Simulation summary

TaLaSr$_2$O$_6$ in #14, Sc substitutional on La (ScLa), 1 in 4 by HSE06 → theoretical maximum gap around the Fermi energy 5.082 eV, theoretical highest occupied to lowest unoccupied eigenvalue gap 5.082 eV
ZrHf$_2$S$_5$Te in #1 by rev-vdW-DF2 → cell volume per atom 24.0 A^3/atom
InPt$_2$MgBa in #119 by SCAN → DOS within ~0.4 eV of E$_F$ 0.455 states/eV per atom
Mo2P3As in Cm, (010) surface, 9.4 Å film by BEEF-vdW → DOS within ~0.2 eV of E$_F$ 0.706 states/eV per atom